Computed values

| formula | symmetry | case | theory | result |
|---|---|---|---|---|
| monoclinic HfO2 | P21/c | Tc on Hf's site, charge 0, spin 3/2, about C1 symmetry, nucleus: Hf with 7 O at 2.05 to 2.27 Å, 3.35 Å from the atom with the most spin | DFT-HSE06 | net spin on the atom (in its Voronoi cell) 0.006 electrons; net s spin on the atom (in its PAW sphere) 0.001 electrons; net p spin on the atom (in its PAW sphere) 0.001 electrons; net d spin on the atom (in its PAW sphere) 0.004 electrons |
| 3C-silicon carbide | - | vanadium substitutional on silicon, 3C polytype, charge -1, spin 1, about Td symmetry, nucleus: Si with 4 C at 1.85 to 1.90 Å, 3.09 Å from the atom with the most spin, mean of 12 alike | DFT-HSE06 | net spin on the atom (in its Voronoi cell) 0.009 electrons; net s spin on the atom (in its PAW sphere) 0.003 electrons; net p spin on the atom (in its PAW sphere) 0.004 electrons |